First-principles data

G0W0 with the Bethe-Salpeter equation (from r2SCAN) gives rhombohedral Cs2HBr (R-3m) a lowest G₀W₀-BSE excitation energy at Q = 0 of 4.69 eV and a theoretical exciton binding energy included in the optical gap of 0.98 eV.